Simulation summary

SrLu2O4 (Pnma), (100) surface, ending in half a plane of Sr over O, from the bulk band edges
functional: HSE06
CBM depth below vacuum: -1.16 eV

tetragonal Sr₂GaNbO₆ (I4/m, No. 87), (001) surface, Sr₂O₂ termination above GaNbO₄ and, on the other side, GaNbO₄ termination above Sr₂O₂
functional: r2SCAN
mean specific surface energy: 1.28 J/m²
occupied surface-state level above the bulk VBM: 0.82 eV
mean direction-averaged surface stress (tensile positive): 2.4 N/m

trigonal CaCu₂S₂ (P3̄m1, No. 164), interstitial S (Sᵢ)
functional: r²SCAN with HSE06 band edges
remark: further charges may be stable
emission linewidth at 300 K for hole capture by the -2 charge state: 0.30 eV

X2-Lu₂SiO₅ (C2/c, No. 15), O vacancy (VO), frac. coords [0.09, 0.49, 0.14], Wyckoff symbol 8f
functional: r²SCAN with HSE06 band edges
remark: further charges may be stable
FWHM at 300 K of the luminescence from electron capture by a centre of charge +1: 0.77 eV